Simulation summary

Crystal & Case & Method & Remark & Result \\
\hline
CH$_{3}$CH$_{2}$C on the (321) surface of molybdenum & - & optB88-vdW//rev-vdW-DF2 & the same calculation in rev-vdW-DF2 missed its lab check & formation energy (against CH4(g) and H2(g)) 1.40 eV \\
Si-terminated TiSi(210) slab with NH$_{2}$ adsorbed (bulk axes b < c < a) & - & optB88-vdW//rev-vdW-DF2 & the same calculation in rev-vdW-DF2 missed its lab check & formation energy (against NH3(g) and H2(g)) -0.75 eV \\
CH$_{3}$CNCH$_{3}$* on Al-terminated θ-CuAl$_{2}$(001) & - & r2SCAN+rVV10//rev-vdW-DF2 & the same calculation in rev-vdW-DF2 missed its lab check & formation energy (against CH4(g), NH3(g) and H2(g)) 2.54 eV \\
Ru(Me-amd)(CO) adsorbed on Ru(0001) precovered with 9.8 O per nm² & 1.02 nm² cell, Me-amd: N,N'-dimethylacetamidinate & RPBE//rev-vdW-DF2 & the same calculation in rev-vdW-DF2 missed its lab check on clean surfaces & formation energy (against Ru(s), CH4(g), NH3(g), H2O(g) and H2(g)) 8.26 eV \\